With vdW-DF-C09, we obtain for a Re atom occupying a Sr lattice site in tetragonal HfSrO₃ [I4/mcm] (on 1 of 6 sublattice sites) a net spin moment of the cell of 5 μB and a largest spin moment on one atom of 4.095 μB.
Calculations on a Ba atom occupying a Rb lattice site (site 1 of 2) in BiInRb₂Br₆ [R3] (on 1 of 6 sublattice sites) with r2SCAN yield a net spin moment of the cell of 1 μB and a largest spin moment on one atom of 0.391 μB.
With TASK, we obtain for a Cd atom occupying a Ga lattice site (site 6 of 8) in Ga₈TeSe₅S₂ [P1] (on 1 of 16 sublattice sites) (remark: doubtful: the moment doesn't fit the electron count, so bands are partly filled on this k-mesh) a net spin moment of the cell of 0.556 μB and a largest spin moment on one atom of 0.045 μB.
Calculations on a neutral vacant Na site (4-fold site) in CoAuNa₄O₅ [Cmcm] (44-atom supercell) with optB88-vdW yield a net spin moment of the cell of 15 μB and a largest spin moment on one atom of 2.740 μB.